Calculated properties

Calculations on a Hf atom (bonded to 4 N, and to 2 Si of the surface) of intact adsorbed Hf(NMe2)4 on bare C54-TiSi2(001) (coverage 0.64 per nm²) with RPBE ΔSCF on r2SCAN+rVV10 geometries (remark: not checked against measurements; the thin slab distorts; the surface is metastable, as it has a lower form; less sure for a transition metal in a compound) yield a core-level Hf 4f7/2 binding-energy shift (relative to Hf bonded to 4 N in gaseous Hf(NMe2)4, after adding the adsorbate-free surface's work function) of -1.05 eV.
With PBEsol ΔSCF on r2SCAN+rVV10 geometries, we obtain for a Hf atom (in Cl3Hf; bonded to 3 Cl, and to 3 Al of the surface) of the adsorbed product of the step HfCl4 → HfCl3* + Cl* on bare Al(111) (coverage 0.91 per nm²) (remark: not checked against measurements; the product may have lower forms; less sure for a transition metal in a compound) a Hf 4f7/2 binding energy shift relative to Hf bonded to 4 Cl in gas-phase HfCl₄, with the work function of the adsorbate-free surface added of -4.10 eV.
With r2SCAN ΔSCF on r2SCAN+rVV10 geometries, we obtain for a Hf atom (in a molecule with no bond to the surface; bonded to 4 N) of intact adsorbed Hf(NEt2)4 on α-cristobalite SiO₂(101) with 4.9 Q³ silanols/nm² (coverage 0.61 per nm²) (remark: not checked against measurements; at best metastable, as a reacted form is lower; less sure for a transition metal in a compound) a core-level Hf 4f7/2 binding-energy shift (relative to Hf bonded to 4 N in gaseous Hf(NEt2)4) of 0.60 eV, an initial-state part of the Hf 4f7/2 shift (relative to Hf bonded to 4 N in gaseous Hf(NEt2)4) of 1.13 eV and a final-state (screening) part of the Hf 4f7/2 shift (relative to Hf bonded to 4 N in gaseous Hf(NEt2)4) of -0.53 eV.
Calculations on a surface Hf atom (bonded to 6 O, and to Cl of the adsorbate; 1.3 Å below the adsorbate-free surface's top heavy atom) beside reacted HCl (split into Cl (on Hf) and H (on O)) on clean (1̄11)-oriented monoclinic HfO₂ surface (coverage 0.76 per nm²) with HSE06 ΔSCF on r2SCAN+rVV10 geometries (remark: its lab check passed, but had no case like this; other products may be lower; less sure for a transition metal in a compound) yield a Hf 4f7/2 BE shift from the substrate signal of 0.12 eV.
With PBEsol ΔSCF on r2SCAN+rVV10 geometries, we obtain for a Hf atom (in AlCl2H5HfN3; bonded to 3 N, and to 4 N of the surface) of the adsorbed product of the step Hf-N-H* + AlCl3 → Hf-N-AlCl2* + HCl (earlier: HfCl4 binds at N-H and loses Cl as HCl, then NH3 replaces the grafted group's Cl with NH2, releasing HCl (three times)) on β-Si₃N₄(0001) termination carrying 6.0 NH₂ + 6.0 NH per nm² (coverage 0.67 per nm²) (remark: not checked against measurements; the product may have lower forms; less sure for a transition metal in a compound) a XPS chemical shift of Hf 4f7/2 vs. Hf bonded to 4 Cl in HfCl₄(g) of -4.87 eV.
With HSE06 ΔSCF on r2SCAN+rVV10 geometries, we obtain for a Hf atom (bonded to 4 N, and to 2 O of the surface) of intact adsorbed Hf(NMe2)4 on clean surface of InGaZnO₄ in the amorphous phase (coverage 0.86 per nm²) (remark: not checked against measurements; one small patch, and a learned potential made the glass; partly dissociated, with a bond stretched by over 18%; less sure for a transition metal in a compound) a BE(Hf 4f7/2) − BE(Hf 4f7/2, Hf bonded to 4 N in gaseous Hf(NMe2)4) of 2.17 eV.
Calculations on a Hf atom (in Cl3Hf; bonded to 3 Cl, and to 2 O of the surface) of the adsorbed product of the step HfCl4 → HfCl3* + Cl* on In₂O₃(111) (bixbyite, clean surface) (coverage 0.56 per nm²) with HSE06 ΔSCF on r2SCAN+rVV10 geometries (remark: not checked against measurements; the product may have lower forms; less sure for a transition metal in a compound) yield a XPS chemical shift of Hf 4f7/2 vs. Hf bonded to 4 Cl in HfCl₄(g) of -2.65 eV.
With r2SCAN ΔSCF on r2SCAN+rVV10 geometries, we obtain for a Hf atom (in C6H18HfN3; bonded to 3 N, and to 3 Rh of the surface) of the adsorbed product of the step Hf(NMe2)4 → Hf(NMe2)3* + NMe2* on clean Rh(111) (coverage 1.01 per nm²) (remark: not checked against measurements; the product may have lower forms; less sure for a transition metal in a compound) a core-level Hf 4f7/2 binding-energy shift (relative to Hf bonded to 4 N in gaseous Hf(NMe2)4, after adding the adsorbate-free surface's work function) of -0.08 eV, an initial-state part of the Hf 4f7/2 shift (relative to Hf bonded to 4 N in gaseous Hf(NMe2)4, after adding the adsorbate-free surface's work function) of 2.29 eV and a final-state (screening) part of the Hf 4f7/2 shift (relative to Hf bonded to 4 N in gaseous Hf(NMe2)4, after adding the adsorbate-free surface's work function) of -2.37 eV.
With HSE06 ΔSCF on r2SCAN+rVV10 geometries, we obtain for a Hf atom (in Cl3Hf; bonded to 3 Cl, and to 2 O of the surface) of the adsorbed product of the step HfCl4 → HfCl3* + Cl* on clean (1̄11)-oriented monoclinic ZrO₂ surface (coverage 0.75 per nm²) (remark: not checked against measurements; the product may have lower forms; less sure for a transition metal in a compound) a XPS chemical shift of Hf 4f7/2 vs. Hf bonded to 4 Cl in HfCl₄(g) of -2.11 eV.
Calculations on a Hf atom (bonded to 4 Br, and to 3 O of the surface) of intact adsorbed HfBr4 on amorphous Al₂O₃ surface at a coverage of 7.2 OH per nm² (coverage 0.90 per nm²) with PBEsol ΔSCF on r2SCAN+rVV10 geometries (remark: not checked against measurements; one small patch, and a learned potential made the glass; the surface is metastable, as it has a lower form; a bond of the surface opens; less sure for a transition metal in a compound) yield a XPS chemical shift of Hf 4f7/2 vs. Hf bonded to 4 Br in HfBr₄(g) of -1.82 eV.
With PBEsol ΔSCF on r2SCAN+rVV10 geometries, we obtain for a Hf atom (in C6H18HfN3; bonded to 3 N, and to 2 Ge of the surface) of the adsorbed product of the step Hf(NMe2)4 → Hf(NMe2)3* + NMe2* on adsorbate-free Ge(100) with buckled Ge-Ge dimers in a p(2×2) arrangement (coverage 0.78 per nm²) (remark: not checked against measurements; the product may have lower forms; less sure, as electrons probably drifted into a level that the hole pulls down; less sure for a transition metal in a compound) a BE(Hf 4f7/2) − BE(Hf 4f7/2, Hf bonded to 4 N in gaseous Hf(NMe2)4) of 0.45 eV.
Calculations on a Hf atom (in Cl2Hf; bonded to 2 Cl, and to 2 O of the surface) of the adsorbed product of the step O-H* + O-HfCl3* → (O)2HfCl2* + HCl (earlier: HfCl4 binds at O-H and loses Cl as HCl) on dimerized Si(100) (2×1) fully covered by OH/H pairs, one per dimer, with the OH groups in line along one side of the row (coverage 0.85 per nm²) with r2SCAN ΔSCF on r2SCAN+rVV10 geometries (remark: not checked against measurements; the product may have lower forms; less sure, as electrons probably drifted into a level that the hole pulls down; less sure for a transition metal in a compound) yield a XPS chemical shift of Hf 4f7/2 vs. Hf bonded to 4 Cl in HfCl₄(g) of -2.75 eV and a final-state effect on the Hf 4f7/2 core-electron binding energy shift from Hf bonded to 4 Cl in gaseous HfCl₄ of -1.44 eV.
Calculations on a Hf atom (bonded to 4 I) of gaseous hafnium tetraiodide (HfI4) (isolated molecule) with RPBE ΔSCF on r2SCAN+rVV10 geometries (remark: its lab check passed, but lacked some of these elements; less sure for a transition metal in a compound) yield a XPS chemical shift of Hf 4f7/2 vs. Hf bonded to 4 Cl in HfCl₄(g) of -1.00 eV.
With r2SCAN ΔSCF on r2SCAN+rVV10 geometries, we obtain for a Hf atom (bonded to 3 N and 5 C) of gaseous (cyclopentadienyl)tris(dimethylamido)hafnium (HfCp(NMe2)3) (isolated molecule) (remark: its lab check passed, but lacked some of these elements; less sure for a transition metal in a compound) a XPS chemical shift of Hf 4f7/2 vs. Hf bonded to 4 Cl in HfCl₄(g) of -3.82 eV, a ΔBE_initial(Hf 4f7/2) vs. Hf bonded to 4 Cl in HfCl₄(g) of -3.29 eV and a final-state effect on the Hf 4f7/2 core-electron binding energy shift from Hf bonded to 4 Cl in gaseous HfCl₄ of -0.53 eV.
Calculations on a Hf atom (in C6H18HfN3; bonded to 3 N, and to O of the surface) of the adsorbed product of the step O-H* + Hf(NMe2)4 → O-Hf(NMe2)3* + HNMe2 on TiN(111) with a mixed O/OH termination (O:OH = 2:1) filling all sites of the next N layer (coverage 1.08 per nm²) with PBEsol ΔSCF on r2SCAN+rVV10 geometries (remark: not checked against measurements; an idealized termination; the product may have lower forms; the hole is probably overscreened in this small cell; less sure for a transition metal in a compound) yield a core-level Hf 4f7/2 binding-energy shift (relative to Hf bonded to 4 N in gaseous Hf(NMe2)4, after adding the adsorbate-free surface's work function) of -0.63 eV.
With HSE06 ΔSCF on r2SCAN+rVV10 geometries, we obtain for a Hf atom (bonded to 4 O) of gaseous tetramethoxohafnium (Hf(OMe)4) (isolated molecule) (remark: its lab check passed, but lacked some of these elements; less sure for a transition metal in a compound) a XPS chemical shift of Hf 4f7/2 vs. Hf bonded to 4 Cl in HfCl₄(g) of -2.72 eV.
With PBEsol ΔSCF on r2SCAN+rVV10 geometries, we obtain for a Hf atom (bonded to 4 I, and to O and 2 Ru of the surface) of intact adsorbed HfI4 on Ru(0001), with a quarter layer of O in hcp hollows (2×2) (coverage 0.99 per nm²) (remark: not checked against measurements; partly dissociated, with a bond stretched by over 18%; a bond of the surface opens; less sure for a transition metal in a compound) a Hf 4f7/2 binding energy shift relative to Hf bonded to 4 I in gas-phase HfI₄, with the work function of the adsorbate-free surface added of -2.31 eV.